Computed values

monoclinic hafnium(IV) oxide [P21/c], tungsten-vacancy pair (W_Hf–V_O) by PBE0 (remark: some electrons of W_Hf–v_O(-3) may be the host's own) -> pairing energy (energy cost of separating the pair) for (W_Hf-V_O) (q = -3) formed from W_Hf (q = -1) + V_O (q = -2) 2.22 eV